r2SCAN predicts that a Zn atom (bonded to 4 O; 2.04 Å from the defect) at an O vacancy with one H 3.5 Å away (charge -1; as H on metal; the missing O was bonded to 1 Ga and 3 Zn; the metals nearest to the vacant site are Zn at 1.5 Å, Ga at 1.7 Å, Zn at 2.0 Å, In at 3.3 Å and Ga at 3.5 Å) in amorphous In-Ga-Zn oxide (In:Ga:Zn = 3:2:1) (remark: such values missed their lab check; a learned potential made the glass; metals trap two of the electrons, and in HSE06 such forms are almost never as stable as charge +1) has a ⁶⁷Zn quadrupole coupling constant (C_Q) of -16.4 MHz and a η_Q of 0.45.
HSE06 predicts that the (Ca_Al–Hf_Al) defect complex in α-Al₂O₃ (#167) (charge +2, spin 1, about C1 symmetry, nucleus: Ca with 6 O at 2.06 to 2.38 Å, part of the defect, 4.13 Å from the atom with the most spin) has a ⁴³Ca quadrupolar coupling constant C_Q of 4.59 MHz, a quadrupolar asymmetry parameter η_Q of 0.86, a Voronoi atomic spin population ρ of 0.030 electrons, a net s-electron spin within the atom's projector augmented-wave sphere of 0.008 electrons, a PAW-sphere p spin population of the atom of 0.010 electrons and an integrated d spin density inside the atomic PAW sphere of 0.018 electrons.
ωB97M-V/SMD//B3LYP-D4 predicts that the third transition state for cleavage of the Zr–O bond in the ZrO₂ cluster model Zr(OH)₃-OZr(OH)₃ by HF₂⁻ in aqueous solution (no further explicit waters, etchant at 1 mol/L, a path on which the metal first binds the new group; at this point: H transfer) has a Wiberg bond index of the Zr–O bond to the leaving group of 0.32, a net atomic charge of the zirconium centre from intrinsic atomic orbitals of 1.80 e and an IAO partial charge of the leaving oxygen atom of -0.87 e.
TASK on r2SCAN geometries gives SiGe (F-43m) with V on 6.25% of the Si sites (1.5×10²¹ cm⁻³) (ordered alloy, periodic array of neutral dopants, at the undoped r2SCAN lattice, no spin-orbit coupling) (remark: not checked against measurements) an ε̄_d(min) − E_V of the V d level in the conduction band, minority spin of 3.27 eV, an E − E_V at the bottom of the minority-spin V d conduction-band level of 2.39 eV, a highest energy of the minority-spin V d-like states in the conduction band above the top of the valence band of 4.15 eV, an electron occupancy of the spin-down (minority) V d level in the conduction band of 0.0 % and a V site projection of the spin-minority V d-derived conduction-band state of 38 %.